Calculated properties

orthorhombic SnSc [#63] by DFT (LDA) => density of states within about 0.2 eV of the Fermi level 0.583 states/eV per atom, mean Fermi velocity 4.260 10⁵ m/s